DFT results

Compound & Space group & Theory & In$_{2}$GaAlO$_{6}$–Sc$_{2}$GaAlO$_{6}$ mixing energy (R3 endmembers as reference) [meV per atom] \\
\hline
Al$_{2}$Ga$_{2}$In$_{3}$ScO$_{12}$ & No. 146 & GGA-PBE & 1.573 \\